Computed values

SnGe4STe4 (Cm), neutral germanium vacancy (next to 3 Te), supercell size: 30 atoms | GGA-PBE | average outward displacement of the defect's nearest neighbors 0.065 angstrom | maximum host-atom displacement Δr_max 0.516 angstrom
WMoSeSTe2 (P3m1), neutral sulfur vacancy (next to 3 Mo), supercell size: 36 atoms | rev-vdW-DF2 | average outward displacement of the defect's nearest neighbors 0.235 angstrom | maximum host-atom displacement Δr_max 0.382 angstrom
hafnium zirconium nitride (Hf3Zr2N5) (C2/m), neutral nitrogen vacancy (next to 2 Hf and 4 Zr), supercell size: 30 atoms | GGA-PBEsol | average outward displacement of the defect's nearest neighbors 0.046 angstrom | maximum host-atom displacement Δr_max 0.057 angstrom
RuCuAl intermetallic (Fmmm), neutral ruthenium on the aluminum site, supercell size: 24 atoms | GGA-PBE | average outward displacement of the defect's nearest neighbors 0.092 angstrom | maximum host-atom displacement Δr_max 0.693 angstrom
Si3Ge2Sn (Imm2), neutral germanium vacancy (next to 4 Si), supercell size: 30 atoms | GGA-PBEsol | average outward displacement of the defect's nearest neighbors -0.647 angstrom | maximum host-atom displacement Δr_max 2.410 angstrom
SiO2 (C2), neutral O vacancy (site 3 of 5), 24-atom cell | GGA-PBE | average outward displacement of the defect's nearest neighbors -0.212 angstrom | maximum host-atom displacement Δr_max 0.387 angstrom
lead iron titanium oxide (PbFe2TiO6) (R3), neutral iron vacancy (site 1 of 2), supercell size: 40 atoms | GGA-PBEsol | average outward displacement of the defect's nearest neighbors 0.259 angstrom | maximum host-atom displacement Δr_max 0.481 angstrom
TiNbMoSi6 (P2), neutral Ti vacancy, 36-atom cell | GGA-PBEsol | average outward displacement of the defect's nearest neighbors -0.064 angstrom | maximum host-atom displacement Δr_max 0.137 angstrom
HfGeZr2S8 (P-42m), neutral zirconium vacancy, supercell size: 24 atoms | GGA-PBE | average outward displacement of the defect's nearest neighbors 0.077 angstrom | maximum host-atom displacement Δr_max 0.208 angstrom
lanthanum aluminum iodide (La2Al2I) (P6_3/mmc), neutral iodine vacancy, supercell size: 40 atoms | r2SCAN meta-GGA | average outward displacement of the defect's nearest neighbors -0.074 angstrom | maximum host-atom displacement Δr_max 0.097 angstrom
hafnium zirconium titanium nitride (Hf2ZrTiN4) (C2/m), neutral titanium on the zirconium site, supercell size: 32 atoms | r2SCAN meta-GGA | average outward displacement of the defect's nearest neighbors -0.042 angstrom | maximum host-atom displacement Δr_max 0.048 angstrom
Pb3ZrTi2O9 (Cmm2), neutral Zr-on-Ti antisite, 30-atom cell | GGA-PBEsol | average outward displacement of the defect's nearest neighbors 0.106 angstrom | maximum host-atom displacement Δr_max 0.157 angstrom
CdZnO2 (P-4m2), neutral Zn vacancy, 32-atom cell | GGA-PBE | average outward displacement of the defect's nearest neighbors 0.404 angstrom | maximum host-atom displacement Δr_max 0.406 angstrom
cubic trivanadium silicide, neutral vanadium on the silicon site, supercell size: 32 atoms | GGA-PBE | average outward displacement of the defect's nearest neighbors 0.013 angstrom | maximum host-atom displacement Δr_max 0.017 angstrom
zinc-blende SiGe (F-43m), neutral Si vacancy, 54-atom cell | r2SCAN meta-GGA | average outward displacement of the defect's nearest neighbors -0.128 angstrom | maximum host-atom displacement Δr_max 0.128 angstrom
magnesium zinc oxide (MgZnO2) (Cm), neutral magnesium vacancy (site 2 of 3), supercell size: 36 atoms | GGA-PBEsol | average outward displacement of the defect's nearest neighbors 0.238 angstrom | maximum host-atom displacement Δr_max 0.339 angstrom